r²SCAN predicts that Zr6Ni16Al7 (Fm-3m) has a formation energy from the elements of -0.62 eV per atom.
r²SCAN gives Mn4FeGe (#65) a formation energy from the elements of -0.08 eV per atom.
HSE06 gives KBi(CO3)2 (#15) a formation energy from the elements of -1.52 eV per atom.
r2SCAN+rVV10 gives MgP2O6 (C2/c) a formation energy from the elements of -2.63 eV per atom.
r²SCAN predicts that Sc16MgAl47 (#139) has a formation energy from the elements of -0.47 eV per atom.
r2SCAN+rVV10 gives ZnSc2Se4 spinel a formation energy from the elements of -1.63 eV per atom.
r2SCAN+rVV10 gives (NO2)8Pd(AsF6)7F6 (#2) a formation energy from the elements of -1.61 eV per atom.
r2SCAN+rVV10 predicts that Ag2HgGeSeS3 (Cm) has a formation energy from the elements of -0.26 eV per atom.
r²SCAN predicts that Ag2SnSe2S (#36) has a formation energy from the elements of -0.29 eV per atom.
r2SCAN+rVV10 predicts that La3AlC3 (#51) has a formation energy from the elements of -0.37 eV per atom.
r2SCANh gives La12Bi3SbO28 (#12) a formation energy from the elements of -3.00 eV per atom.
r²SCAN predicts that HfMoN2 (#194) has a formation energy from the elements of -0.96 eV per atom.